non-crystalline Al$_{2}$O$_{3}$ with 7.2 surface OH groups per square nanometer, reaction Mo(cht)(CO)3 → Mo(cht)(CO)2* + CO (Mo(cht)(CO)3 = tricarbonyl(cycloheptatriene)molybdenum) at a full inhibitor layer of aniline (bound by aniline + OH* → C6H6N* + H2O; 4.5 per nm²), 1.11 nm² surface unit cell, gas-phase pressure of 10 Pa | transition-state theory on r2SCAN+rVV10 (remark: not checked against measurements; a structure isn't fully relaxed; from a constrained structure, not a true saddle; one patch of a glass that a learned potential made; other bonds change too; the final products' energy is unknown; the slab has a lower form; with estimated vibrations) | common logarithm of the net per-site reaction rate in s⁻¹ at 150 °C, competition from other reactions ignored: -96.4 | common logarithm of the net per-site reaction rate in s⁻¹ at 250 °C, competition from other reactions ignored: -78.4 | common logarithm of the net per-site reaction rate in s⁻¹ at 350 °C, competition from other reactions ignored: -66.2
Mo (110), bare, reaction Mo(C6H6)2 → C12H11Mo* + H* (by C-H scission) at a full inhibitor layer of aniline (bound by aniline → C6H6N* + ½ H2; 2.6 per nm²), 1.54 nm² surface unit cell, gas-phase pressure of 10 Pa | transition-state theory on rev-vdW-DF2//r2SCAN+rVV10 (remark: not checked against measurements; a structure isn't fully relaxed; an unconfirmed saddle; assumes that the H is carried off; the inhibitors move aside, over an unknown barrier; with estimated vibrations) | common logarithm of the net per-site reaction rate in s⁻¹ at 150 °C, competition from other reactions ignored: -15.7 | common logarithm of the net per-site reaction rate in s⁻¹ at 250 °C, competition from other reactions ignored: -12.9 | common logarithm of the net per-site reaction rate in s⁻¹ at 350 °C, competition from other reactions ignored: -10.9